Task: estimate the DFT (LDA) result for rutile vanadium dioxide ([110] axis strained uniaxially by -1.5%).
Answer: magnetic moment 0.32 μB per atom

Q: What does vdW-DF2 give for Fe$_{13}$CoIr$_2$ (P4/mmm, #123)?
A: The magnetic moment is 2.05 μB per atom.

Q: What does DFT (PBEsol) give for MnTcF$_6$ (Fm$\bar{3}$m, #225) (AFM, alternating (111) planes)?
A: The magnetic moment is 0.00 μB per atom.

Q: What does DFT (PBEsol) give for HgPbMn$_2$Te$_4$ (C2/m, #12)?
A: The magnetic moment is 1.02 μB per atom.

Task: estimate the MVS result for Ni$_5$Cu$_3$ (R$\bar{3}$m, #166) (remark: doubtful).
Answer: magnetic moment 0.39 μB per atom

Q: What does AM05 give for TiAlCo$_2$ (P4/mmm, #123)?
A: The magnetic moment is 0.10 μB per atom.
Experimentally, TiAlCo2 (Heusler) has a saturation moment per atom of 0.185 μB.

Q: What does MS-B86bl give for CePt$_2$Zn$_3$ (P6/mmm, #191)?
A: The magnetic moment is 0.15 μB per atom.

Task: estimate the rSCAN result for B20 chromium monogermanide (P2$_1$3, #198) ((001) biaxial strain, ε$_∥$ = -3%, ε$_⊥$ = 0).
Answer: magnetic moment 0.87 μB per atom

Task: estimate the hybrid DFT (HSE06) result for LiZrCoSi (P4/nmm, #129).
Answer: magnetic moment 0.29 μB per atom

Q: What does AM05+SOC give for Fe3CoPt2 (C2/m)?
A: The magnetic moment is 1.71 μB per atom.

Task: estimate the AM05 result for Ru$_{13}$Sn$_3$ (Pm$\bar{3}$m, #221).
Answer: magnetic moment 0.40 μB per atom

Task: estimate the hybrid DFT (HSE06) result for In$_2$Ga$_2$ZnCuO$_8$ (Pm, #6) ([010] axis strained uniaxially by -2%).
Answer: magnetic moment 0.07 μB per atom